{"compound": "LaCoAl4", "space_group": "Pmma", "system": "temperature: 300", "method": "scattering in proportion to the density of states in r²SCAN with spin-orbit coupling", "Seebeck coefficient without doping at 300 K, with scattering in proportion to the density of states [μV/K]": 31}